## Sr2FeO3Cl (100) in P4/nmm, No. 129, 7.7-Å-thick slab
PBEsol results
remark: not the ground state
mean nearest-neighbour (NN) spacing: 2.206 angstrom
separation of the film's two opposite outermost atomic planes: 6.403 angstrom
closest atom–atom distance: 1.831 angstrom